{"formula": "vacuum-separated HfO2 (100) slab containing 2 cation planes and constructed from the non-centrosymmetric orthorhombic structure (space group Pca2_1)", "case": "polar axis ∥ c, adsorbate-free", "xc": "r²SCAN+rVV10", "remark": "not checked against measurements; the film left that phase as it relaxed, and what it became depends on the search", "distance between cation planes 1 and 2, counting inward from the surface (average of top and bottom faces) [angstrom]": 2.709}